Ru(0001) surface reaction between an adsorbed hfac ligand and HCOOH* that produces H(hfac)* and HCOO*, Hhfac: hexafluoroacetylacetone (enol), hfac: hexafluoroacetylacetonate by rev-vdW-DF2 (remark: this method missed its lab check; a lower minimum lies just before the saddle) -> activation barrier with respect to the separately adsorbed reactants 0.09 eV
reaction Mo(acac)3* + O* → Mo(acac)2* + CH3C(O)2CHC(CH3)O* on Mo(110), acac: acetylacetonate by RPBE//rev-vdW-DF2 (remark: a much lower path may exist; only an estimate, as no saddle converged) -> activation barrier with respect to the separately adsorbed reactants 1.86 eV